First-principles data

aqueous [MoCl5(H2O)], octahedral, doublet
functional: B3LYP-D4/C-PCM with no outer waters
minimum bond length r_min(Mo–Cl): 2.277 Å
maximum Mo–Cl bond length: 2.348 Å
distance between molybdenum and the coordinated water oxygen: 2.193 Å